{"compound": "ZnInGaO4", "space_group": "R3m", "system": "B on In's site, ordered model, charge +3, 1 unpaired electron, B relaxed off the site, no free-carrier scattering, 1e20 defects/cm³, averaged over directions", "method": "PBEsol (partly with r2SCAN force constants) + T-matrix and Boltzmann transport", "remark": "the same calculation in r2SCAN missed its lab check on dopants that give free carriers; the defect's scattering is probably a little low; leaves out scattering by the defect's spin or reorientation; the real, disordered material conducts heat much less well; probably a little high, from the phonon mesh", "decrease in the lattice contribution to the thermal conductivity at 300 K [%]": 38, "defect-induced thermal resistivity at 300 K [m K/kW]": 27}
{"compound": "bixbyite In2O3", "system": "Ru substituting for In (RuIn), S6-symmetric In site, charge +2, 3 unpaired electrons, no free-carrier scattering, 1e20 defects/cm³", "method": "PBEsol (partly with r2SCAN force constants) + T-matrix and Boltzmann transport", "remark": "the same calculation in r2SCAN missed its lab check on dopants that give free carriers; the defect's scattering is probably a little low; leaves out scattering by the defect's spin or reorientation; the change in the bonds probably reaches beyond the atoms calculated", "decrease in the lattice contribution to the thermal conductivity at 300 K [%]": 8.0, "defect-induced thermal resistivity at 300 K [m K/kW]": 6.8}
{"compound": "4H-SiC", "space_group": "P63mc", "system": "Zn on Si's site, 4H polytype, hexagonal (h) Si site, charge -1, 1 unpaired electron, no free-carrier scattering, 1e20 defects/cm³, averaged over directions", "method": "HSE06 (partly with r2SCAN force constants) + T-matrix and Boltzmann transport", "remark": "the same calculation in r2SCAN missed its lab check on dopants that give free carriers; the defect's scattering is probably a little low; leaves out scattering by the defect's spin or reorientation; rough, as its electronic state depends on the k-points", "decrease in the lattice contribution to the thermal conductivity at 300 K [%]": 60, "defect-induced thermal resistivity at 300 K [m K/kW]": 3.2}
{"compound": "zinc blende InAs", "space_group": "F-43m", "system": "H substituting for As (HAs), neutral, H relaxed off the site, like an interstitial beside a vacancy, 1e20 defects/cm³", "method": "PBEsol (partly with r2SCAN force constants) + T-matrix and Boltzmann transport", "remark": "the same calculation in r2SCAN missed its lab check; from a small supercell, whose images affect the defect strongly; the host's gap nearly or wholly closes in this functional; rough, as a distortion around the defect is nearly unstable", "decrease in the lattice contribution to the thermal conductivity at 300 K [%]": 59, "defect-induced thermal resistivity at 300 K [m K/kW]": 70}